First-principles data

InGaZnO4 (IGZO) [R3m, rhombohedral], neutral Ga vacancy (VGa), vs. pure elements, 28 atoms/cell / PBE (remark: doubtful: it includes the strain energy of another functional's geometry) / formation energy: 8.0 eV
S3 Se1 Ta1 W1 [P3m1, trigonal], neutral S-on-Ta antisite (STa) (next to 6 S), vs. pure elements, 36 atoms/cell / rVV10 / formation energy: 5.0 eV
Sn2GeSi5 [Pm], neutral Cu interstitial, 32-atom cell, from the pure elements / LDA / formation energy: 1.2 eV
Pt1 Se1 Te1 [P3m1, trigonal], neutral Pt vacancy (VPt), vs. pure elements, 27 atoms/cell / PBEsol / formation energy: 1.9 eV
Al5 Ga3 Sb8 [Cm, monoclinic], neutral Al vacancy (VAl) (site 3 of 4), vs. pure elements, 32 atoms/cell / PBE (remark: doubtful) / formation energy: 2.2 eV
In1 N5 Sc3 Y1 [Imm2, orthorhombic], neutral Sc vacancy (VSc) (site 3 of 3), vs. pure elements, 30 atoms/cell / SevenNet-l3i5+D3(BJ) (machine-learned potential) / formation energy: 7.5 eV
Ge8 Si7 Sn1 [Pm, monoclinic], neutral Si-on-Ge antisite (SiGe) (site 7 of 8), vs. pure elements, 32 atoms/cell / PBE (remark: doubtful: it includes the strain energy of another functional's geometry) / formation energy: -0.1 eV
YAl2 (yttrium dialuminide) [Fd-3m, cubic], neutral Y vacancy (VY), Y-rich environment, 48 atoms per supercell / r2SCAN+D3(BJ)-ATM / formation energy: 2.7 eV
fcc Ir [Fm-3m], neutral C interstitial, 27-atom cell, from the pure elements / LDA (remark: doubtful: it includes the strain energy of another functional's geometry) / formation energy: 2.0 eV
SnSi5C6 [P31m], neutral C vacancy (site 3 of 3), 36-atom cell, from the pure elements / SevenNet-l3i5+D3(BJ) (machine-learned potential) / formation energy: 1.6 eV
antifluorite Rh2As, neutral Rh interstitial (Rh_i), As-rich environment, 24 atoms per supercell / PBEsol / formation energy: 2.7 eV
Al2 As1 In1 P2 [P3m1, trigonal], neutral Al vacancy (VAl) (next to 1 As and 3 P), vs. pure elements, 24 atoms/cell / PBEsol / formation energy: 4.5 eV
Mo2 Se1 Te3 [P3m1, trigonal], neutral Se-on-Te antisite (SeTe) (site 1 of 3), vs. pure elements, 24 atoms/cell / rVV10 / formation energy: -0.6 eV
Cu4 Sc1 Y3 [Im-3m, cubic], neutral Y vacancy (VY), vs. pure elements, 32 atoms/cell / PBE / formation energy: 2.2 eV
CuAu-ordered InGaP2, neutral interstitial F (F_i), vs. pure elements, 32 atoms/cell / LDA (remark: doubtful: it includes the strain energy of another functional's geometry) / formation energy: -1.5 eV
Al4 Cu1 Ru1 [R-3m, rhombohedral], neutral interstitial H (H_i), vs. pure elements, 24 atoms/cell / LDA (remark: doubtful: it includes the strain energy of another functional's geometry) / formation energy: -0.4 eV
rutile ruthenium dioxide, neutral O vacancy (VO), Ru-rich environment, 24 atoms per supercell / MACE-MPA-0 (machine-learned potential) / formation energy: 1.7 eV
Cu1 Ga1 I4 [I-4, tetragonal], neutral Cu vacancy (VCu), vs. pure elements, 30 atoms/cell / PBEsol / formation energy: 0.7 eV
Ca2AuAgSb4 [P-4m2], neutral Au vacancy, 32-atom cell, from the pure elements / PBEsol / formation energy: 1.0 eV
Cd2Zn2S3Se [P3m1], neutral Cd interstitial, 32-atom cell, from the pure elements / PBE (remark: doubtful: it includes the strain energy of another functional's geometry) / formation energy: 2.7 eV
vacancy-ordered double perovskite Rb2TeCl6 [Fm-3m], neutral Cl vacancy, 36-atom cell, from the pure elements / PET-OMat-S (machine-learned potential) / formation energy: 2.0 eV
pyrite-type iridium ditelluride, neutral Ir vacancy (VIr), Te-rich environment, 24 atoms per supercell / optB88-vdW (remark: doubtful: it includes the strain energy of another functional's geometry) / formation energy: -0.9 eV
ZrTe2 (zirconium ditelluride) [P-3m1, trigonal], neutral interstitial Cu (Cu_i), Zr-rich environment, 27 atoms per supercell / PBE+D3(BJ) / formation energy: 0.2 eV
RhCu5Al6 [Pmmm], neutral Al-on-Cu antisite (next to 8 Al, 5 Cu and 1 Rh), 24-atom cell, from the pure elements / PBEsol / formation energy: 1.2 eV